Compound; Space group; Method; Mean Bader basin volume (Mg) [Å³]; Mean Bader basin volume (Ga) [Å³]; Mean Bader basin volume (V) [Å³]; Mean Bader basin volume (O) [Å³]
MgGaVO4; P41; r2SCAN+U; 5.3; 6.9; 7.9; 13.5